Q: What does r²SCAN+rVV10 give for a surface Zn atom (bonded to 2 O and F, and to F of the adsorbate; 2.6 Å below the adsorbate-free surface's top heavy atom) beside intact adsorbed MoF6 on fluorinated hexagonal (wurtzite) ZnO(10-10) with a surface F density of 11.9 nm⁻² (coverage 0.75 per nm²) (remark: the surface is metastable, as it has a lower form; partly dissociated, with a bond stretched by over 18%; at best metastable, as a reacted form is lower; a bond of the surface opens)?
A: The min. Zn-O bond distance is 1.93 Å, the maximum Zn–O bond length is 1.94 Å, the bond length d(Zn-F) is 1.94 Å and the surface–adsorbate Zn–F bond length is 2.03 Å.

Q: What does HSE06-D3(BJ)//r²SCAN+rVV10 give for the etch step *TiF + HCl(g) → *TiF-Cl + H (on 1 O) (HCl splitting its H-Cl bond) on fluorinated anatase TiO2(001), with 4.7 terminal F per nm² (1.28 nm² cell) (remark: not checked against measurements)?
A: The pre-reaction adsorption energy, negative for a bound state is -0.29 eV and the reaction energy with the separated reactants as the zero of energy is -0.67 eV.

Q: What does DFT-r2SCAN give for Mg on Ni's site in Ni2Si (Pnma) (the lowest of the inequivalent sites)?
A: The Mg Bader charge is 1.62 e, the Mg magnetic moment is 0 μB, the V_rel is 7.3 Å³, the shortest Mg-Ni interatomic distance is 2.50 Å and the shortest Mg-Si interatomic distance is 2.54 Å.

Task: estimate the harmonic transition-state theory on r²SCAN+rVV10//rev-vdW-DF2 result for NH3* → NH2* + H* on Cp-precovered Ir(111) (1.9 Cp/nm²) (1.61 nm² cell) (remark: the same calculation in rev-vdW-DF2 missed its lab check on clean surfaces' barriers; the layer has a lower arrangement that the search missed).
Answer: log10 of the forward rate coefficient in s⁻¹ at 200 °C 1.5, log10 of the forward rate coefficient in s⁻¹ at 300 °C 3.4 and log10 of the forward rate coefficient in s⁻¹ at 400 °C 4.8